Calculated properties

low quartz (silica), C replacing O (C<sub>O</sub>), charge 0, C1 symmetry, atom: the defect's C, with 2 Si as neighbours / r2SCAN meta-GGA / bond angle θ(Si-C-Si): 143 °